Calculated properties

r2SCAN+rVV10//rev-vdW-DF2 gives Al(N(CH3)2)3 adsorbed on Al/Ni-terminated NiAl(110) precovered with 3.7 PF3 per nm² (1.64 nm² cell) (remark: the same calculation in rev-vdW-DF2 missed its lab check on clean surfaces; the layer rearranges into a higher form than its reference, and a lower one may exist) a surface binding energy of the adsorbate, Eb (negative if bound) of -1.70 eV and a change in adsorption energy relative to the clean surface (positive = weaker binding) of 1.06 eV. DD-PBE0 on r2SCAN+rVV10 geometries predicts that the 8-formula-unit perovskite SrHfO3 cell containing 1 In in place of Hf and 1 H on interstitial sites (space group P1, fully optimized lattice, most stable atomic arrangement found) (remark: not checked against measurements) has a calculated bandgap of 6.15 eV. RPBE//rev-vdW-DF2 gives the reaction Rh(CH2CHCH2)3* → Rh(CH2CHCH2)2* + CH2CHCH2* on Rh(111) precovered with 5.1 H per nm² (1.57 nm² cell) (remark: DFT didn't follow the whole path) a TS energy vs. gas-phase reactant of 0.29 eV. RPBE on rescaled rev-vdW-DF2 geometries gives a chemisorbed atomic F layer on the Mo(110) surface (10.7 fluorine atoms per square nanometer) (remark: the same calculation in rev-vdW-DF2 missed its lab check on pure metals) an average binding energy per F with μ_F = E(HF, g) − ½ E(H2, g), negative if exothermic of -0.95 eV.